DFT results

| Compound | System | Method | Remark | Bond length Cl-Hf [Å] | Height above the adsorbate-free surface's top heavy atom [Å] |
|---|---|---|---|---|---|
| hydroxylated m-HfO2(-111) slab with 2.3 singly coordinated and 2.3 bridge-bonded OH groups per nm² of surface | Cl atom (in Cl2HHfO; bonded to Hf) of the adsorbed product of the step O-HfCl3* + H2O → O-HfCl2(OH)* + HCl (earlier: HfCl4 binds at O-H and loses Cl as HCl), coverage 0.76 per nm² | r²SCAN+rVV10 | the product may have lower forms | 2.35 | 2.7 |